Computed values

r²SCAN gives a (11-2) slab of CuHfZr (C2/m) an electron work function of 3.9 eV.